Within r²SCAN, the Σ11 (113)[1-10] symmetric tilt grain boundary in fcc Ir (pulled along its normal at 0 K with the lateral lattice held, 22-site bicrystal 2.7 Å across at its narrowest with boundaries 13 Å apart, 450 eV cutoff, strain counted from the clean bicrystal's length) is found to have a distance between the Ir-Ir neighbours that the load stretches most (at the highest stress) of 2.87 Å, a radius of the largest void, to the nearest nucleus (at the highest stress) of 2.1 Å and a largest lateral slip between neighbouring atoms (at the highest stress) of 0.1 Å.